{"compound": "monoclinic AgZnGaTe3", "space_group": "#8", "method": "r2SCAN with spin-orbit coupling", "valence-band-edge spin splitting calculated with r²SCAN [meV]": 11, "r2SCAN k-linear spin-splitting coefficient at the VBM [eV Å]": 0.30, "Rashba contribution to the spin texture at the valence band edge (r2SCAN) [%]": 90, "uniaxial share of the spin texture around the valence band maximum, calculated with r2SCAN [%]": 52, "r2SCAN overall share of valence-band-edge spins along a single axis [%]": 52}
{"compound": "stannite-type Cu2ZnSnSe4", "method": "r2SCAN+rVV10", "elongation of the equilibrium crystal shape": 1, "flatness of the Wulff construction": 1.24, "Wulff area ratio A_{hkl}/A_total for the dominant form [%]": 27, "area-weighted mean surface energy from the Wulff construction [J/m^2]": 0.574, "formation energy ΔEf for a 5 nm crystallite [eV atom⁻¹]": -0.355, "sphericity of the equilibrium crystal shape": 0.95}
{"compound": "orthorhombic BaCuScS3", "space_group": "#63", "method": "derived from a search for surface states (r2SCAN)", "surface band gap as a percentage of the bulk gap at the semi-local level [%]": 100}
{"compound": "HfSnTe4", "space_group": "Cmc21", "method": "the study of doping limits (r2SCAN+rVV10, against HSE06's band edges)", "CBM energy minus n-type Fermi-level pinning energy [eV]": 0.19, "VBM-referenced Fermi energy at the hole-doping limit [eV]": -0.65}
{"compound": "triclinic Hg8Cd3FeTe12 (010) surface", "space_group": "#1", "method": "r2SCAN+rVV10", "surface energy per unit area [J/m^2]": 0.3}
{"compound": "orthorhombic Rb2CuVS4", "space_group": "#70", "method": "r2SCAN", "formation energy from the elements [eV atom⁻¹]": -1.2}
{"compound": "orthorhombic Sr2Pt3Ga5", "space_group": "#72", "method": "r2SCAN", "formation energy from the elements [eV atom⁻¹]": -0.9}
{"compound": "rhombohedral Ba2AsBr", "space_group": "#166", "method": "r2SCAN", "magnetic moment [μ_B/atom]": 0.0}
{"compound": "hexagonal YCo(CN)6", "space_group": "#194", "method": "LDA", "bulk modulus B0 [GPa]": 63}
{"compound": "hexagonal SmCuIn", "space_group": "#189", "method": "r2SCAN", "density ρ [g/cc]": 8.37, "formation energy with respect to competing phases [meV/atom]": -24, "density of states at the Fermi level [per eV per atom]": 0.50}
{"compound": "AgMnF4", "space_group": "P21/c", "method": "r2SCAN", "density ρ [g/cc]": 5.09, "formation energy with respect to competing phases [meV/atom]": -11, "cohesive energy (E_coh) [eV atom⁻¹]": 3.91}
{"compound": "half-Heusler ScRhTe", "method": "r2SCAN", "density ρ [g/cc]": 7.40, "formation energy with respect to competing phases [meV/atom]": -83, "cohesive energy (E_coh) [eV atom⁻¹]": 5.11}
{"compound": "WC-type VN (10-11) surface", "method": "PBEsol", "surface energy per unit area [J/m^2]": 3.4}
{"compound": "rhombohedral La15Cu16InO48", "space_group": "#146", "method": "r2SCAN+U", "bulk modulus B0 [GPa]": 171}
{"compound": "orthorhombic BaIn", "space_group": "#63", "method": "r2SCAN", "density ρ [g/cc]": 5.74, "formation energy with respect to competing phases [meV/atom]": -26, "cohesive energy (E_coh) [eV atom⁻¹]": 2.80, "density of states at the Fermi level [per eV per atom]": 0.27}
{"compound": "marcasite-type NiSe2 (010) surface", "method": "r2SCAN", "remark": "on (010), next to Ni", "r2SCAN E_act for CH4_ads dissociation [eV]": 1.83, "CH4 dissociation barrier starting from the gas-phase molecule at the r2SCAN level [eV]": 1.746, "r²SCAN transition state energy for dissociative chemisorption of CH4 [eV]": 1.75}